First-principles data

At the r²SCAN level, Fe5Co2Ni3 [P4/mmm] shows a theoretical Eg of 0.00 eV. At the GLLB-SC level, low quartz (SiO2) (under uniaxial strain of +2% in the [0001] direction, other dimensions fixed) shows a theoretical Eg of 9.77 eV. When unstrained SiO2 (α-quartz, P3121) is measured, the band gap is 8.9 eV. At the HSE06@PBE level, NaP2BiSe6 [#4] (remark: doubtful: the k-points may have missed a band edge, or a crossing of bands) shows a theoretical Eg of 2.52 eV. At the PBE0 level, Cu2ScGaO4 [#164] shows a theoretical Eg of 3.01 eV.